Calculated properties

Formula, Symmetry, Case, Functional, Remark, ¹¹B isotropic HFCC [MHz], A_dip(¹¹B) (A∥ = A_iso + 2A_dip) [MHz], ¹¹B nuclear quadrupole coupling eQV_zz/h [MHz], net spin within the atom's Voronoi cell [electrons]
cubic BN, F-43m, "oxygen substitutional on nitrogen next to hydrogen in an interstitial position, charge +1, spin 1/2, about C3v symmetry, nucleus: B with 4 N at 1.54 to 1.57 Å, 3.32 Å from the atom with the most spin, mean of 3 alike", DD-PBE0 on HSE06 geometries, this charge is never the stable one, 14.7, 1.90, -0.31, 0.017